Simulation summary

[DFT (LDA)] HfTiN2 in Cm (remark: doubtful: it includes the strain energy of another functional's geometry): energy relative to the ordered C2/m structure = -0.576 meV/atom
[DFT (LDA)] C40 VSi₂, (101̄0) in-plane biaxial strain of -4.5%, no out-of-plane cell relaxation: average DOS within approximately ±0.2 eV of the Fermi level = 0.512 states/eV per atom, energy relative to the unstrained structure = 92.41 meV/atom, average in-plane normal stress (+ tensile, − compressive) = -30.11 GPa
[DFT-PBE] ordered Hg₀.₃₇₅Zn₀.₆₂₅S in #156, (0001) in-plane biaxial strain of +2%: unit-cell parameter a = 4.057 Å, cell length c = 25.99 Å, crystallographic density Dx = 5.313 g cm⁻³, mean NN distance = 2.405 Å, distance from mercury to the closest atom in its first coordination shell = 2.560 Å, first-shell Hg bond distance (max.) = 2.566 Å
[DFT-r2SCAN] YFe₃Ga₄O₁₂ in #5: maximum atom-resolved spin moment = 4.170 μ_B